DFT results

DFT-PBE predicts that SrMgOS (R3m, No. 160) (at 12 GPa) has a lattice parameter a of 3.541 Å, a lattice constant c of 17.47 Å, a crystallographic density D<sub>x</sub> of 4.200 g/cc, a mean distance to the closest neighbouring atom of 2.405 Å, a shortest Sr nearest-neighbour distance of 2.450 Å and a maximum first-shell Sr–neighbour separation r<sub>max</sub> of 2.450 Å.
DFT-PBE gives ordered Si<sub>0.5</sub>Sn<sub>0.5</sub> (Cm, No. 8) a lattice parameter a of 14.24 Å, a lattice constant b of 4.262 Å, a lattice constant c of 10.48 Å, a crystallographic density D<sub>x</sub> of 4.396 g/cc, a mean distance to the closest neighbouring atom of 2.537 Å and a lattice angle β of the conventional cell of 119.3 deg.
DFT-r2SCAN gives SnGeSi<sub>10</sub> (Cm, No. 8) a lattice parameter a of 14.57 Å, a lattice constant b of 3.903 Å, a lattice constant c of 9.372 Å, a crystallographic density D<sub>x</sub> of 3.062 g/cc, a mean distance to the closest neighbouring atom of 2.373 Å and a lattice angle β of the conventional cell of 106.1 deg.
DFT-PBE gives ordered MgS<sub>0.5</sub>Se<sub>0.5</sub> (P-4m2, No. 115) (+1.2% biaxial strain in the (001) plane) a lattice parameter a of 4.182 Å, a lattice constant c of 5.736 Å, a crystallographic density D<sub>x</sub> of 2.643 g/cc, a mean distance to the closest neighbouring atom of 2.514 Å, a shortest Se nearest-neighbour distance of 2.581 Å and a maximum first-shell Se–neighbour separation r<sub>max</sub> of 2.581 Å.